r²SCAN+SOC run on LaHfIr2 [P4/mmm, tetragonal] (remark: doubtful: it includes the strain energy of another functional's geometry) finished: enthalpy of formation = -0.86 eV/atom
mBEEF run on ordered W0.75Mo0.25C [Cmm2, orthorhombic] finished: enthalpy of formation = -0.10 eV/atom
WC run on CdNiOS [P4/nmm] (remark: doubtful: it includes the strain energy of another functional's geometry) finished: enthalpy of formation = -0.51 eV/atom
LDA run on FeTaCSe2 [P3m1, trigonal] finished: enthalpy of formation = -0.51 eV/atom
SevenNet-0 (machine-learned potential) run on PdNiAuIn [Pmmm] (remark: doubtful: it relaxed to a cell whose proportions differ from the given one's by over 8%) finished: enthalpy of formation = -0.23 eV/atom
PBEsol run on ordered Ta0.4Nb0.6N [P-6m2, hexagonal] finished: enthalpy of formation = -1.33 eV/atom
PET-MAD-S 1.6 (machine-learned potential) run on InGa3As4 [R3m] finished: enthalpy of formation = -0.41 eV/atom
r2SCAN run on SrAu2ZnSn [I-4m2, tetragonal] finished: enthalpy of formation = -0.55 eV/atom